Calculated properties

crystal  system  theory  remark  log10 of the uptake rate on Mo(110) over that on SiOCH (150 °C)
bare Mo(110) vs. methylated amorphous SiO₂ standing in for SiOCH, σ(Si-CH₃) = 2.8 nm⁻², σ(OH) = 1.4 nm⁻²  initial uptake of Mo(C6H6)2 with no inhibitor, precursor pressure at the surface 10 Pa  transition-state theory on r2SCAN+rVV10 (no better than guessing on published processes)  this method missed its lab check on sticking probabilities; first steps on ideal surfaces, not a film's selectivity; one patch of a glass that a learned potential made; the slab may have a lower form; this approach missed its lab check on selectivity; uptake on Mo(110) may be too high; uptake on SiOCH may be too low  13.5